- individual Ga atom on the (0001) surface of Zn: r2SCAN+rVV10 distance to the nearest Zn atom (at its lowest site) 2.68 Å, height above the clean surface's outermost atom (at its lowest site) 2.12 Å, Bader charge (at its lowest site) 0.18 e, magnitude of its Hirshfeld spin moment (at its lowest site) 0.00 μB